Calculated properties

[HSE06] BN (F-43m), C on B's site next to C on B's site, charge +1, spin 1/2, about Cs symmetry, nucleus: B with 4 N at 1.54 to 1.60 Å, 2.55 Å from the atom with the most spin, mean of 2 alike: quadrupole coupling eQVzz/h of ¹¹B = 0.51 MHz, field-gradient asymmetry η = 0.80, net spin on the atom (in its Voronoi cell) = 0.009 electrons, net s spin on the atom (in its PAW sphere) = 0.001 electrons, net p spin on the atom (in its PAW sphere) = 0.005 electrons